Relaxed structures from a DFT study of a Si dangling bond (backed by two Si and one O) near the interface of HfO2 on Si(001)

They can include metastable forms and reference structures, such as a clean host or a free molecule. Learned potentials proposed many of the starting structures, and made any amorphous part.

A reaction's end (FH5Hf39O90Si104), relaxed in HSE06:
239
Lattice="10.8885 0 0 0 10.8885 0 -0.3885 -0.5417 31.6355" pbc="T T T"
O 1.339 9.338 0.186
O 1.194 4.129 0.308
Si 7.645 8.382 0.393
Si 0.173 10.468 0.412
Si 5.384 10.72 0.449
Si 2.41 3.059 0.556
Si 5.842 4.956 0.742
Si 10.876 5.175 0.667
Si 2.403 8.212 0.707
Si 7.457 3.168 0.771
Si 1.245 1.299 1.691
Si 9.339 9.463 1.703
Si 6.554 1.325 1.875
Si 9.316 4.014 1.945
Si 3.986 4.083 1.938
Si 6.707 6.784 1.901
Si 3.944 9.496 1.886
Si 1.152 6.731 1.979
Si 8.03 -0.04 3.123
Si 2.562 0 3.182
Si 10.737 2.584 3.154
Si 5.291 8.109 3.231
Si 10.636 8.133 3.207
Si 5.226 2.641 3.297
Si 2.598 5.422 3.276
Si 8.059 5.459 3.302
Si 9.37 1.281 4.546
Si 1.204 3.994 4.532
Si 1.168 9.502 4.519
Si 6.679 9.492 4.529
Si 3.884 1.294 4.635
Si 6.639 4.045 4.575
Si 3.925 6.784 4.622
Si 9.394 6.785 4.66
Si 5.301 -0.069 5.916
Si 10.711 -0.062 5.923
Si 8.014 2.663 5.9
Si 5.279 5.393 5.949
Si 10.77 5.374 5.926
Si 2.528 8.144 5.913
Si 7.996 8.145 5.946
Si 2.534 2.672 5.954
Si 1.173 1.304 7.285
Si 6.652 1.301 7.278
Si 3.913 4.029 7.307
Si 9.38 4.019 7.256
Si 1.217 6.748 7.298
Si 6.643 6.767 7.285
Si 3.92 9.471 7.265
Si 9.363 9.478 7.311
Si 2.559 -0.056 8.605
Si 5.286 2.654 8.643
Si 10.72 2.671 8.639
Si 8.023 5.39 8.596
Si 5.261 8.104 8.634
Si 10.722 8.098 8.648
Si 7.998 -0.055 8.665
Si 2.569 5.393 8.676
Si 3.896 1.287 9.985
Si 9.369 1.32 10.002
Si 1.19 4.017 10.018
Si 6.669 4.044 9.958
Si 3.946 6.744 10.03
Si 9.369 6.713 9.995
Si 1.221 9.47 9.973
Si 6.611 9.456 10.003
Si -0.128 -0.043 11.319
Si 8.026 2.718 11.331
Si 7.956 8.035 11.322
Si 2.566 8.117 11.349
Si 5.231 -0.072 11.354
Si 2.554 2.643 11.363
Si 5.318 5.355 11.359
Si 10.731 5.378 11.388
Si 9.363 9.43 12.545
Si 6.586 1.388 12.598
Si 3.943 3.991 12.7
Si 1.247 6.737 12.713
Si 1.199 1.301 12.758
Si 9.374 4.03 12.777
Si 6.653 6.675 12.778
Si 3.89 9.45 12.762
Si 7.975 -0.038 13.745
Si 10.688 8.107 13.948
Si 2.541 -0.054 14.144
Si -0.112 2.704 14.142
Si 5.278 2.654 14.107
Si 2.65 5.369 14.068
Si 5.237 8.026 14.083
Si 8.025 5.336 14.207
Si 6.68 9.521 15.117
Si 9.268 1.221 15.197
Si 9.494 6.735 15.436
Si 1.131 9.4 15.386
Si 3.948 1.27 15.52
Si 1.313 4.076 15.512
Si 6.603 3.98 15.59
Si 3.96 6.672 15.577
Si 8.124 8.318 16.435
Si 10.342 10.565 16.542
Si 7.641 2.117 16.611
Si 2.058 7.626 16.582
Si 5.492 -0.105 16.685
Si 0.421 5.898 16.728
Si 2.917 2.934 16.861
Si 5.15 5.175 17.095
O 6.603 1 17.23
O 9.184 9.472 17.187
O 6.994 7.67 17.358
O 4.033 3.991 17.525
H 8.414 2.414 17.869
H 8.486 3.655 17.894
O 4.952 9.863 17.939
O 10.585 0.428 17.986
F 8.65 4.604 17.967
H 2.271 8.062 17.978
O 2.339 2.283 18.234
O 0.221 5.58 18.294
O 5.706 5.764 18.514
Hf 5.961 8.02 19.047
Hf 9.22 10.259 19.291
O 7.699 9.027 19.43
Hf 0.987 1.423 19.451
O 1.659 10.319 19.541
O 3.89 7.91 19.59
O 10.562 2.876 19.73
Hf 3.663 10.023 19.712
O 8.078 0.926 19.877
Hf 10.131 4.916 19.898
O 8.634 6.243 19.94
O 4.354 1.075 19.956
O 5.987 3.056 20.04
Hf 3.971 3.191 20.248
O 10.098 8.797 20.309
O 2.495 4.579 20.501
Hf 6.84 4.988 20.468
O 5.468 9.727 20.622
O 8.523 3.831 20.668
O 6.516 7.138 20.735
O 10.476 0.421 20.761
Hf 6.259 0.861 20.809
O 2.089 2.005 21.05
O 4.819 5.083 21.075
Hf 3.321 6.635 21.142
Hf 8.383 7.884 21.187
Hf 9.196 2.061 21.364
O 0.316 5.3 21.53
Hf 0.839 9.609 21.475
O 1.5 7.675 21.588
O 2.931 10.101 21.633
O 7.557 9.981 21.92
O 7.308 1.959 22.192
O 4.057 2.896 22.261
Hf 1.638 3.842 22.274
O 4.405 7.686 22.333
O -0.229 2.84 22.545
O 6.896 4.974 22.513
O 9.123 6.401 22.473
O 5.229 0.484 22.665
Hf 3.183 0.894 22.747
O 10.152 8.775 22.841
Hf 5.667 9.134 22.782
O 3.023 5.458 22.939
Hf 0.143 6.792 23.004
Hf 5.011 4.562 23.238
O 7.395 8.01 23.244
O 1.067 -0.218 23.263
O 9.219 0.795 23.415
O 2.024 2.29 23.666
Hf 8.593 9.794 23.727
Hf 7.827 6.043 24.04
Hf 0.199 1.506 24.086
Hf 6.763 1.522 24.103
O 0.851 5.074 24.061
O 5.984 3.281 24.417
O 1.621 7.758 24.354
O 3.299 -0.229 24.495
O 5.725 6.026 24.529
O 6.651 10.392 24.473
O 4.957 8.612 24.77
O 9.936 6.682 24.864
Hf 2.603 6.02 24.951
O 3.664 4.278 25.097
O 8.541 4.454 25.234
Hf 1.657 9.609 25.267
O 0.239 2.883 25.543
O 5.106 1.374 25.601
O 8.856 9.639 25.711
O 0.729 0.432 25.792
O 7.975 1.542 25.775
Hf 10.51 4.829 25.779
O 7.644 7.082 25.854
Hf 4.791 10.306 25.898
Hf 5.667 7.281 26.119
Hf 4.374 3.031 26.417
O 3.648 6.851 26.499
O 1.408 5.678 26.552
Hf 9.412 7.797 26.578
O 0.341 8.748 26.736
O 3.057 9.514 26.783
Hf 7.798 3.31 26.863
O 5.939 4.202 26.919
O 6.217 9.21 27.064
Hf 8.017 -0.112 27.321
Hf 0.483 1.849 27.361
O 2.507 2.72 27.354
O 9.779 3.41 27.365
O 9.897 6.017 27.525
O 9.828 0.518 27.871
O 4.506 0.334 27.951
O 7.113 1.718 28.04
Hf 2.329 6.669 28.126
O 6.105 6.747 28.132
O 8.905 8.928 28.22
O 1.44 0.236 28.552
O 3.675 5.295 28.695
Hf -0.064 9.744 28.692
O 4.734 2.96 28.778
O 7.827 4.343 28.751
Hf 3.125 9.942 28.79
Hf 5.854 4.898 28.9
Hf 10.089 4.642 29.031
O 1.65 8.472 28.989
O 0.531 2.992 29.094
O 6.944 -0.43 29.191
Hf 2.504 3.629 29.175
O 1.204 5.374 29.194
Hf 6.366 8.498 29.19
Hf 5.645 1.176 29.287
O 4.39 8.483 29.273
O 7.485 7.368 30.502
O 10.234 10.237 30.533
O 4.474 0.005 30.684
O 2.769 2.431 30.755
O 5.373 4.835 30.821
H 7.283 2.285 30.93
O 9.785 5.104 30.934
H 2.662 6.994 31.187
O 6.108 9.028 31.609

A reaction's end (FH5Hf39O90Si104), relaxed in HSE06:
239
Lattice="10.8885 0 0 0 10.8885 0 -0.3885 -0.5417 31.6355" pbc="T T T"
O 1.336 9.351 0.185
O 1.188 4.137 0.306
Si 7.641 8.389 0.399
Si 0.167 10.48 0.409
Si 5.373 10.719 0.447
Si 2.406 3.07 0.558
Si 5.835 4.968 0.741
Si 10.872 5.185 0.663
Si 2.396 8.223 0.71
Si 7.449 3.18 0.769
Si 1.237 1.312 1.69
Si 9.332 9.479 1.702
Si 6.541 1.336 1.867
Si 9.308 4.029 1.942
Si 3.978 4.102 1.938
Si 6.697 6.797 1.904
Si 3.934 9.507 1.891
Si 1.142 6.744 1.979
Si 8.021 -0.022 3.12
Si 2.553 0.016 3.183
Si 10.729 2.601 3.152
Si 5.284 8.124 3.234
Si 10.628 8.15 3.206
Si 5.217 2.656 3.293
Si 2.589 5.44 3.277
Si 8.051 5.474 3.301
Si 9.358 1.301 4.545
Si 1.194 4.012 4.531
Si 1.158 9.52 4.519
Si 6.669 9.512 4.529
Si 3.874 1.314 4.633
Si 6.629 4.063 4.572
Si 3.913 6.803 4.624
Si 9.383 6.804 4.658
Si 5.292 -0.046 5.915
Si 10.701 -0.042 5.921
Si 8.004 2.685 5.899
Si 5.269 5.412 5.948
Si 10.759 5.395 5.923
Si 2.517 8.165 5.915
Si 7.987 8.166 5.945
Si 2.524 2.693 5.953
Si 1.162 1.327 7.283
Si 6.641 1.327 7.278
Si 9.367 4.046 7.255
Si 3.901 4.052 7.306
Si 1.203 6.77 7.297
Si 6.632 6.79 7.282
Si 3.909 9.496 7.263
Si 9.351 9.501 7.31
Si 2.549 -0.03 8.605
Si 5.275 2.681 8.644
Si 10.707 2.697 8.633
Si 8.011 5.42 8.597
Si 5.25 8.13 8.629
Si 10.71 8.124 8.649
Si 7.987 -0.028 8.662
Si 2.555 5.416 8.674
Si 3.884 1.315 9.987
Si 9.359 1.348 9.998
Si 1.173 4.041 10.014
Si 6.655 4.077 9.957
Si 9.351 6.746 10
Si 3.931 6.773 10.023
Si 1.21 9.497 9.972
Si 6.596 9.487 9.998
Si -0.136 -0.012 11.316
Si 8.013 2.746 11.325
Si 2.558 8.146 11.347
Si 7.939 8.079 11.326
Si 5.22 -0.044 11.357
Si 2.536 2.669 11.362
Si 5.301 5.391 11.355
Si 10.716 5.405 11.383
Si 9.348 9.479 12.549
Si 6.576 1.419 12.597
Si 3.923 4.024 12.689
Si 1.236 6.765 12.702
Si 1.192 1.321 12.764
Si 9.358 4.056 12.77
Si 6.623 6.725 12.773
Si 3.876 9.48 12.767
Si 7.975 0.019 13.766
Si 10.681 8.143 13.927
Si -0.127 2.724 14.134
Si 5.254 2.685 14.089
Si 2.636 5.401 14.064
Si 5.214 8.072 14.108
Si 2.534 -0.034 14.164
Si 7.992 5.375 14.173
Si 6.67 9.581 15.126
Si 9.253 1.285 15.238
Si 9.47 6.771 15.387
Si 1.108 9.416 15.396
Si 3.952 1.301 15.529
Si 6.555 4.036 15.549
Si 1.302 4.089 15.492
Si 3.914 6.711 15.595
Si 8.11 8.351 16.413
Si 10.323 10.594 16.547
Si 7.651 2.269 16.639
Si 1.988 7.619 16.612
Si 5.536 -0.021 16.715
Si 0.346 5.872 16.698
Si 2.899 2.953 16.861
Si 5.114 5.203 17.083
O 6.64 1.114 17.24
O 9.17 9.49 17.184
H 8.378 5.049 17.289
O 6.986 7.679 17.332
O 4.011 4.012 17.529
H 8.104 5.657 17.62
F 8.436 2.87 17.898
O 10.589 0.416 18.007
H 2.201 8.051 18.011
O 5 9.918 17.953
O 2.328 2.295 18.237
O 0.017 5.444 18.218
O 5.699 5.77 18.502
Hf 5.971 8.005 19.04
Hf 9.23 10.231 19.304
O 7.721 8.979 19.422
Hf 1 1.397 19.453
O 1.676 10.298 19.54
O 3.904 7.905 19.577
Hf 3.681 10.013 19.709
O 10.599 2.843 19.815
O 8.084 0.878 19.907
Hf 10.127 4.853 19.95
O 8.595 6.155 19.889
O 4.345 1.069 19.95
O 5.982 3.018 20.067
Hf 3.957 3.174 20.244
O 10.108 8.754 20.314
O 2.492 4.566 20.497
Hf 6.842 4.948 20.475
O 5.488 9.725 20.622
O 8.525 3.787 20.687
O 6.519 7.113 20.73
O 10.493 0.381 20.77
Hf 6.255 0.883 20.802
O 2.102 1.981 21.058
O 4.821 5.062 21.068
Hf 3.339 6.623 21.141
Hf 8.38 7.849 21.177
Hf 9.216 2.013 21.384
O 0.337 5.282 21.539
Hf 0.856 9.585 21.477
O 1.519 7.651 21.584
O 2.946 10.08 21.632
O 7.598 9.91 21.911
O 7.32 1.933 22.208
O 4.05 2.886 22.262
Hf 1.653 3.817 22.284
O 4.424 7.673 22.329
O 9.138 6.368 22.443
O 6.901 4.945 22.514
O -0.221 2.825 22.569
O 5.239 0.469 22.659
Hf 3.191 0.87 22.749
Hf 5.694 9.119 22.772
O 3.035 5.447 22.937
O 10.186 8.749 22.856
Hf 0.158 6.775 23.004
Hf 5.013 4.544 23.239
O 7.413 7.97 23.247
O 1.088 -0.235 23.263
O 9.246 0.762 23.402
O 2.038 2.267 23.676
Hf 8.616 9.763 23.723
Hf 7.843 6.018 24.035
Hf 0.215 1.485 24.094
Hf 6.769 1.497 24.113
O 0.866 5.055 24.064
O 5.964 3.251 24.425
O 1.634 7.74 24.352
O 6.674 10.365 24.449
O 3.312 -0.252 24.498
O 5.742 5.999 24.529
O 4.977 8.591 24.768
O 9.941 6.659 24.853
Hf 2.614 6.007 24.953
O 3.669 4.263 25.093
O 8.553 4.427 25.233
Hf 1.668 9.588 25.27
O 0.257 2.865 25.55
O 5.127 1.338 25.612
O 8.866 9.617 25.712
O 0.742 0.411 25.798
O 7.99 1.522 25.772
Hf 10.523 4.809 25.778
O 7.66 7.054 25.853
Hf 4.794 10.276 25.905
Hf 5.685 7.258 26.115
Hf 4.395 3.013 26.401
O 3.664 6.837 26.495
O 1.419 5.668 26.553
Hf 9.424 7.778 26.577
O 0.354 8.725 26.736
O 3.064 9.496 26.79
Hf 7.816 3.291 26.87
O 5.954 4.182 26.918
O 6.232 9.191 27.063
Hf 8.031 -0.134 27.322
Hf 0.5 1.832 27.366
O 2.53 2.701 27.35
O 9.794 3.393 27.368
O 9.909 5.997 27.521
O 9.841 0.5 27.869
O 4.517 0.311 27.955
O 7.125 1.697 28.038
Hf 2.348 6.662 28.125
O 6.123 6.73 28.13
O 8.919 8.909 28.219
O 1.451 0.221 28.557
O 3.692 5.282 28.686
Hf -0.054 9.728 28.696
O 4.75 2.944 28.783
O 7.839 4.324 28.753
Hf 3.135 9.93 28.805
Hf 5.867 4.881 28.9
Hf 10.112 4.63 29.031
O 1.657 8.46 28.995
O 0.552 2.981 29.093
O 6.954 -0.449 29.192
Hf 2.525 3.617 29.168
O 1.222 5.363 29.192
Hf 6.368 8.481 29.188
Hf 5.657 1.159 29.285
O 4.391 8.453 29.264
O 7.487 7.369 30.511
O 10.232 10.24 30.528
O 4.46 -0.016 30.67
O 2.775 2.435 30.762
O 5.375 4.844 30.818
H 7.275 2.297 30.928
O 9.79 5.111 30.925
H 2.659 7.004 31.192
O 6.098 9.028 31.61

A reaction's end (FH5Hf39O90Si104), relaxed in r2SCAN:
239
Lattice="10.8885 0 0 0 10.8885 0 -0.3885 -0.5417 31.6355" pbc="T T T"
O 1.334 9.331 0.157
O 1.201 4.134 0.271
Si 7.646 8.368 0.372
Si 0.167 10.463 0.4
Si 5.372 10.706 0.425
Si 2.412 3.055 0.532
Si 7.457 3.162 0.728
Si 5.836 4.955 0.72
Si 10.876 5.172 0.651
Si 2.402 8.202 0.676
Si 1.246 1.294 1.671
Si 9.335 9.454 1.688
Si 6.552 1.32 1.841
Si 9.314 4.003 1.921
Si 3.985 4.08 1.921
Si 6.709 6.776 1.887
Si 3.941 9.482 1.866
Si 1.154 6.728 1.962
Si 8.026 -0.043 3.104
Si 10.737 2.579 3.139
Si 2.563 -0.007 3.166
Si 5.293 8.103 3.216
Si 10.639 8.129 3.194
Si 5.23 2.635 3.278
Si 2.598 5.418 3.264
Si 8.062 5.45 3.288
Si 9.369 1.275 4.533
Si 1.204 3.991 4.522
Si 1.17 9.499 4.51
Si 6.678 9.489 4.518
Si 3.888 1.289 4.62
Si 6.641 4.039 4.566
Si 3.926 6.78 4.612
Si 9.397 6.779 4.648
Si 5.303 -0.071 5.91
Si 10.712 -0.064 5.916
Si 2.538 2.668 5.944
Si 8.018 2.659 5.895
Si 5.282 5.39 5.943
Si 10.772 5.372 5.921
Si 2.532 8.142 5.907
Si 7.999 8.141 5.937
Si 1.176 1.302 7.281
Si 6.655 1.299 7.277
Si 3.916 4.026 7.303
Si 9.383 4.018 7.256
Si 1.221 6.746 7.296
Si 6.647 6.765 7.282
Si 3.923 9.47 7.264
Si 9.366 9.475 7.306
Si 2.562 -0.055 8.607
Si 5.29 2.654 8.644
Si 10.725 2.671 8.64
Si 8.027 5.391 8.6
Si 5.266 8.103 8.635
Si 10.727 8.099 8.65
Si 8.002 -0.056 8.666
Si 2.573 5.392 8.677
Si 3.899 1.289 9.991
Si 9.374 1.32 10.006
Si 1.195 4.018 10.024
Si 6.673 4.045 9.964
Si 3.951 6.744 10.035
Si 9.374 6.714 10.002
Si 1.226 9.471 9.979
Si 6.616 9.455 10.009
Si -0.121 -0.04 11.329
Si 8.031 2.719 11.341
Si 7.963 8.038 11.335
Si 5.237 -0.07 11.362
Si 2.56 2.648 11.376
Si 5.324 5.356 11.37
Si 10.738 5.38 11.398
Si 2.572 8.117 11.359
Si 6.591 1.39 12.613
Si 9.371 9.435 12.561
Si 3.95 3.997 12.719
Si 1.254 6.739 12.727
Si 1.205 1.306 12.772
Si 9.38 4.032 12.79
Si 6.659 6.675 12.793
Si 3.897 9.452 12.774
Si 7.983 -0.031 13.765
Si 10.696 8.111 13.966
Si 5.286 2.657 14.129
Si 2.658 5.375 14.093
Si 5.245 8.03 14.1
Si 2.55 -0.049 14.159
Si -0.105 2.71 14.163
Si 8.034 5.337 14.227
Si 6.69 9.524 15.133
Si 9.272 1.23 15.222
Si 1.142 9.409 15.404
Si 3.954 1.272 15.546
Si 1.319 4.08 15.542
Si 9.505 6.735 15.458
Si 6.616 3.979 15.617
Si 3.972 6.683 15.606
Si 8.131 8.315 16.452
Si 2.071 7.644 16.613
Si 10.35 10.572 16.556
Si 5.501 -0.109 16.705
Si 7.647 2.119 16.651
Si 0.438 5.913 16.757
Si 2.925 2.938 16.891
Si 5.164 5.179 17.118
O 9.192 9.473 17.201
O 6.612 0.993 17.27
O 6.997 7.653 17.367
O 4.044 3.998 17.562
H 8.415 2.421 17.915
H 8.535 3.626 17.926
O 4.958 9.845 17.949
O 10.586 0.441 17.999
F 8.725 4.587 17.968
H 2.267 8.089 18.009
O 2.36 2.297 18.279
O 0.255 5.61 18.332
O 5.725 5.763 18.541
Hf 5.961 8.018 19.056
Hf 9.219 10.262 19.3
O 7.694 9.035 19.427
Hf 0.983 1.423 19.467
O 1.653 10.312 19.545
O 3.889 7.896 19.594
O 10.563 2.881 19.731
Hf 3.655 10.013 19.711
O 8.076 0.935 19.873
O 4.349 1.066 19.941
Hf 10.129 4.923 19.902
O 8.626 6.251 19.926
O 5.984 3.055 20.018
Hf 3.963 3.183 20.227
O 10.101 8.791 20.305
O 2.485 4.567 20.495
Hf 6.834 4.99 20.459
O 5.463 9.72 20.627
O 8.516 3.832 20.667
O 10.47 0.421 20.777
Hf 6.255 0.861 20.8
O 6.512 7.149 20.756
O 2.081 1.988 21.068
O 4.814 5.08 21.068
Hf 3.314 6.627 21.141
Hf 8.386 7.887 21.191
Hf 9.189 2.065 21.371
O 0.314 5.299 21.535
Hf 0.839 9.607 21.482
O 1.499 7.672 21.588
O 2.935 10.093 21.641
O 7.563 9.985 21.912
O 7.294 1.972 22.181
O 4.065 2.885 22.251
Hf 1.637 3.838 22.276
O 4.398 7.679 22.339
O 6.893 4.973 22.507
O 9.12 6.392 22.465
O -0.235 2.845 22.55
O 5.231 0.479 22.663
Hf 3.187 0.893 22.752
O 10.146 8.771 22.841
Hf 5.665 9.128 22.776
O 3.019 5.447 22.939
Hf 0.142 6.788 23.005
Hf 5.011 4.552 23.233
O 7.394 8.011 23.25
O 1.055 -0.223 23.268
O 9.201 0.807 23.415
O 2.025 2.289 23.677
Hf 8.594 9.796 23.729
Hf 7.821 6.042 24.034
Hf 0.194 1.505 24.09
Hf 6.775 1.52 24.096
O 0.846 5.068 24.061
O 6.006 3.287 24.414
O 1.624 7.756 24.352
O 3.29 -0.225 24.5
O 5.709 6.027 24.521
O 6.651 10.391 24.478
O 4.945 8.617 24.763
O 9.934 6.689 24.861
Hf 2.606 6.015 24.952
O 3.66 4.265 25.099
O 8.536 4.455 25.222
Hf 1.651 9.603 25.273
O 0.238 2.886 25.543
O 5.105 1.379 25.588
O 8.861 9.646 25.712
O 0.717 0.427 25.799
O 7.985 1.544 25.772
Hf 10.506 4.831 25.776
O 7.637 7.081 25.852
Hf 4.785 10.312 25.898
Hf 5.657 7.284 26.11
Hf 4.366 3.023 26.426
O 3.646 6.853 26.497
O 1.402 5.677 26.552
Hf 9.401 7.797 26.58
O 0.342 8.735 26.743
Hf 7.785 3.315 26.846
O 3.052 9.511 26.79
O 5.928 4.218 26.904
O 6.218 9.223 27.06
Hf 8.002 -0.107 27.315
Hf 0.468 1.851 27.364
O 2.493 2.722 27.352
O 9.763 3.406 27.361
O 9.884 6.018 27.522
O 4.489 0.352 27.942
O 9.812 0.521 27.874
O 7.087 1.727 28.023
Hf 2.32 6.685 28.126
O 6.105 6.756 28.119
O 8.886 8.925 28.224
O 1.429 0.243 28.554
O 7.818 4.348 28.749
O 3.664 5.31 28.692
Hf -0.074 9.744 28.69
O 4.723 2.975 28.768
Hf 3.12 9.95 28.804
Hf 5.85 4.913 28.887
Hf 10.074 4.645 29.026
O 1.64 8.483 29.005
O 0.517 2.995 29.1
O 6.932 -0.417 29.196
Hf 2.493 3.64 29.167
O 1.187 5.387 29.192
Hf 6.368 8.503 29.183
Hf 5.629 1.19 29.285
O 4.385 8.475 29.257
O 7.492 7.351 30.479
O 10.213 10.24 30.526
O 4.44 -0.014 30.661
O 2.779 2.421 30.732
O 5.356 4.86 30.805
H 7.278 2.283 30.884
O 9.767 5.114 30.929
H 2.661 6.983 31.153
O 6.102 9.015 31.575

A reaction's end (FH5Hf39O90Si104), relaxed in r2SCAN:
239
Lattice="10.8885 0 0 0 10.8885 0 -0.3885 -0.5417 31.6355" pbc="T T T"
O 1.332 9.349 0.154
O 1.194 4.147 0.269
Si 7.641 8.38 0.378
Si 0.161 10.479 0.395
Si 5.362 10.708 0.424
Si 2.409 3.072 0.534
Si 10.872 5.188 0.646
Si 7.448 3.178 0.725
Si 5.83 4.972 0.717
Si 2.394 8.218 0.679
Si 1.237 1.313 1.669
Si 9.328 9.476 1.687
Si 6.538 1.336 1.833
Si 9.305 4.024 1.916
Si 3.976 4.105 1.92
Si 6.697 6.793 1.889
Si 3.929 9.499 1.871
Si 1.143 6.746 1.961
Si 8.015 -0.019 3.101
Si 10.728 2.602 3.135
Si 2.552 0.015 3.166
Si 5.284 8.123 3.22
Si 10.629 8.152 3.192
Si 5.22 2.658 3.272
Si 2.589 5.443 3.263
Si 8.053 5.47 3.286
Si 9.356 1.304 4.531
Si 1.192 4.016 4.519
Si 1.157 9.524 4.51
Si 6.667 9.517 4.517
Si 3.875 1.316 4.617
Si 6.628 4.064 4.563
Si 3.913 6.806 4.614
Si 9.384 6.804 4.645
Si 5.291 -0.041 5.907
Si 10.7 -0.036 5.913
Si 2.526 2.696 5.941
Si 8.005 2.69 5.894
Si 5.27 5.417 5.941
Si 10.76 5.4 5.917
Si 2.519 8.171 5.909
Si 7.988 8.169 5.934
Si 1.162 1.333 7.278
Si 6.641 1.333 7.275
Si 3.901 4.057 7.301
Si 9.367 4.053 7.254
Si 1.203 6.776 7.294
Si 6.633 6.798 7.278
Si 3.909 9.504 7.262
Si 9.351 9.506 7.304
Si 2.55 -0.019 8.607
Si 5.276 2.69 8.644
Si 10.707 2.703 8.634
Si 8.014 5.432 8.6
Si 5.252 8.138 8.631
Si 10.71 8.132 8.649
Si 7.988 -0.023 8.662
Si 2.556 5.423 8.674
Si 3.886 1.327 9.995
Si 9.359 1.353 10.003
Si 1.173 4.05 10.016
Si 6.658 4.087 9.96
Si 3.932 6.782 10.026
Si 9.351 6.763 10.011
Si 1.21 9.507 9.974
Si 6.596 9.496 10.006
Si -0.134 -0.006 11.327
Si 8.013 2.755 11.331
Si 7.941 8.099 11.346
Si 5.223 -0.032 11.369
Si 2.535 2.682 11.372
Si 5.307 5.404 11.361
Si 10.719 5.416 11.39
Si 2.558 8.159 11.353
Si 6.58 1.431 12.614
Si 9.35 9.499 12.58
Si 3.927 4.041 12.696
Si 1.237 6.779 12.712
Si 1.192 1.33 12.775
Si 9.362 4.065 12.776
Si 6.621 6.741 12.79
Si 3.876 9.491 12.78
Si 7.988 0.055 13.806
Si 10.679 8.145 13.953
Si -0.119 2.739 14.146
Si 5.243 2.694 14.102
Si 2.655 5.431 14.072
Si 5.216 8.094 14.132
Si 2.531 -0.026 14.183
Si 7.994 5.382 14.183
Si 6.681 9.599 15.144
Si 9.254 1.325 15.3
Si 9.464 6.762 15.416
Si 1.107 9.421 15.42
Si 1.332 4.115 15.49
Si 6.548 4.054 15.548
Si 3.953 1.305 15.556
Si 3.917 6.739 15.633
Si 8.101 8.339 16.428
Si 10.316 10.587 16.569
Si 5.549 -0.01 16.74
Si 7.627 2.326 16.697
Si 0.342 5.867 16.725
Si 1.977 7.63 16.657
Si 2.913 2.966 16.89
H -0.12 2.712 16.992
Si 5.133 5.216 17.1
O 9.16 9.481 17.198
O 6.634 1.142 17.284
O 6.96 7.651 17.317
H 10.574 3.028 17.636
O 4.035 4.021 17.563
O 10.592 0.378 18.042
F 8.278 3.049 17.977
O 5.013 9.907 17.965
H 2.17 8.071 18.057
O -0.005 5.407 18.236
O 2.36 2.321 18.289
O 5.731 5.755 18.527
Hf 5.973 7.988 19.037
Hf 9.224 10.221 19.325
O 7.716 8.965 19.406
Hf 0.997 1.393 19.465
O 3.909 7.887 19.576
O 1.681 10.297 19.55
Hf 3.683 9.999 19.71
O 10.588 2.839 19.843
O 8.569 6.141 19.841
O 8.084 0.891 19.894
O 4.335 1.059 19.936
O 5.977 3.005 20.049
Hf 10.107 4.858 19.986
Hf 3.942 3.164 20.212
O 10.113 8.733 20.317
Hf 6.835 4.941 20.449
O 2.48 4.552 20.488
O 5.493 9.721 20.627
O 8.516 3.786 20.722
O 6.513 7.115 20.747
O 10.49 0.37 20.791
Hf 6.25 0.896 20.785
O 2.09 1.959 21.073
O 4.816 5.054 21.051
Hf 3.339 6.613 21.138
Hf 8.375 7.842 21.176
Hf 9.216 2.005 21.404
Hf 0.863 9.579 21.485
O 0.35 5.281 21.55
O 1.526 7.645 21.581
O 2.958 10.064 21.641
O 7.633 9.891 21.886
O 7.31 1.934 22.199
O 4.048 2.877 22.245
Hf 1.661 3.807 22.288
O 4.423 7.664 22.332
O 9.142 6.351 22.417
O 6.896 4.946 22.501
O -0.22 2.828 22.583
O 5.244 0.465 22.652
Hf 3.2 0.864 22.75
Hf 5.7 9.112 22.757
O 3.037 5.435 22.934
O 10.197 8.741 22.867
Hf 0.165 6.77 23.005
Hf 5.016 4.53 23.226
O 7.417 7.962 23.247
O 1.086 -0.242 23.267
O 9.236 0.767 23.401
O 2.047 2.261 23.69
Hf 8.627 9.758 23.72
Hf 7.84 6.009 24.02
Hf 0.219 1.48 24.101
Hf 6.784 1.489 24.107
O 0.869 5.045 24.065
O 1.645 7.734 24.348
O 5.979 3.247 24.414
O 6.683 10.355 24.434
O 3.308 -0.25 24.502
O 5.731 5.993 24.519
O 9.94 6.659 24.842
O 4.973 8.592 24.758
Hf 2.623 5.997 24.953
O 3.667 4.245 25.094
O 8.553 4.42 25.217
Hf 1.666 9.579 25.273
O 5.138 1.333 25.603
O 0.263 2.864 25.552
O 8.873 9.62 25.71
O 0.735 0.401 25.807
O 8.005 1.518 25.768
Hf 10.524 4.807 25.772
O 7.659 7.047 25.844
Hf 4.789 10.274 25.904
Hf 5.682 7.257 26.1
Hf 4.394 3 26.406
O 3.668 6.837 26.492
O 1.418 5.666 26.552
Hf 9.417 7.775 26.575
O 0.358 8.708 26.738
O 3.06 9.489 26.795
Hf 7.809 3.291 26.854
O 5.949 4.192 26.899
O 6.239 9.201 27.055
Hf 8.02 -0.133 27.315
O 2.522 2.697 27.347
Hf 0.491 1.83 27.37
O 9.784 3.385 27.364
O 9.9 5.995 27.514
O 4.503 0.324 27.947
O 9.829 0.5 27.87
O 7.104 1.702 28.021
Hf 2.345 6.676 28.123
O 6.129 6.735 28.114
O 8.905 8.901 28.22
O 1.443 0.225 28.56
O 7.835 4.327 28.748
O 3.687 5.294 28.68
Hf -0.061 9.724 28.693
O 4.745 2.955 28.771
Hf 3.132 9.935 28.818
Hf 5.868 4.893 28.884
Hf 10.103 4.631 29.024
O 1.649 8.468 29.008
O 0.544 2.982 29.098
O 6.945 -0.441 29.196
Hf 2.52 3.626 29.157
O 1.212 5.374 29.187
O 4.387 8.441 29.245
Hf 6.37 8.482 29.179
Hf 5.645 1.169 29.282
O 7.494 7.355 30.489
O 10.21 10.245 30.517
O 4.428 -0.034 30.646
O 2.788 2.43 30.74
O 5.363 4.87 30.799
H 7.27 2.299 30.881
O 9.775 5.126 30.916
H 2.66 6.996 31.161
O 6.091 9.017 31.577
